At the GGA-PBE level, Si in C2/m shows a lattice constant a of 13.91 Å, a lattice constant b of 3.867 Å, a lattice constant c of 6.360 Å, a density of 2.197 g/cm³, a mean distance to the nearest neighbour of 2.349 Å and a β of the conventional cell of 96.84 °. In experiments on Si (Fd-3m), the density is 2.3 g/cm³ (298 K, rounded value).
According to PBE+D3(BJ), an iodine-on-tellurium substitution (ITe) (4-fold site) in NaAlTe2 in Amm2 (1/18 substitution) has a lattice constant a of 3.892 Å, a lattice constant b of 3.908 Å, a lattice constant c of 14.66 Å, a mean distance from the doped site to its 4 nearest neighbours of 3.044 Å and a change in volume per atom of 0.974 %.